Simulation summary

FeSi-type RuGe ((111) biaxial strain, ε = -2%) was studied in SevenNet-0 (machine-learned potential), where its E_strain equals 5.757 meV atom⁻¹ and its ⟨σ∥⟩ (tension positive) equals -3.346 GPa. In experiments on CdS (phase not stated), the electron mass is 0.2 m_e (isotropic). Within PBE+D3, CdS [No. 186] is found to have a CBM effective mass of 0.12 m_0. ordered LiTa0.5Nb0.5S3 [No. 146] ((0001) biaxial strain, ε = -2%) was studied in DFT-PBE (remark: doubtful), where its total (electronic + ionic) dielectric constant equals 77.5. ordered AlP0.5As0.5 [No. 160] (+1% strain applied along the [0001] axis) was studied in MACE-MPA-0 (machine-learned potential), where its average volume per atom equals 22.0 Å³ per atom. Within EAM (force field), CoFe [No. 227] is found to have a ΔE relative to the R-3m configuration of 0.014 meV atom⁻¹. ordered CoGe1.75Si0.25 [No. 5] was studied in PET-OMat-S (machine-learned potential), where its heat of formation equals -0.18 eV per atom. Within rev-vdW-DF2, ordered W0.25Mo0.75O2 [No. 187] is found to have a lattice parameter a of 2.821 Å, a lattice parameter c of 19.99 Å, a mass density of 7.228 g cm⁻³, an avg. NN distance rNN of 2.040 Å, a shortest bond length from W to its first coordination sphere of 2.048 Å and a maximum first-shell bond length around tungsten of 2.048 Å. A 2D sheet of ordered Sn0.5Ge0.5Se2 (in the unit cell of SnGeS4) was studied in DFT-PBE, where its calculated energy band gap equals 0.00 eV. ordered W0.5Mo0.5Se3 [No. 51] (at 1 GPa) was studied in optB88-vdW, where its average volume per atom equals 32.7 Å³ per atom. GeSiO4 [P21/c] (-2.4% biaxial strain in the (010) plane) was studied in DFT-PBE, where its average volume per atom equals 8.7 Å³ per atom. Within DFT-PBEsol, HfGeSi2O8 [Pmmm] is found to have a heat of formation of -2.49 eV per atom. Ti3Nb2Cr3N8 [No. 6] ((010) biaxial strain, ε = +3.6%) was studied in DFT-r2SCAN, where its average DOS within approximately ±0.4 eV of the Fermi level equals 0.321 states/eV per atom, its DOS spin polarization near EF equals -21.42 % and its largest local magnetic moment (spin contribution) equals 2.240 μ_B. Co3Ni2Si10 [No. 12] was studied in DFT-PBEsol (remark: doubtful: it includes the strain energy of another functional's geometry), where its heat of formation equals -0.54 eV per atom. BiSb [No. 186] was studied in DFT-PBEsol, where its average volume per atom equals 40.0 Å³ per atom. Within optB88-vdW, ReWS2Se2 [P-6m2] is found to have an average DOS within approximately ±0.2 eV of the Fermi level of 0.492 states/eV per atom, a DOS spin polarization near EF of 3.64 % and a largest local magnetic moment (spin contribution) of 0.243 μ_B. CoNiTi2O6 [No. 146] was studied in rigid-ion Morse (force field), where its average volume per atom equals 10.5 Å³ per atom.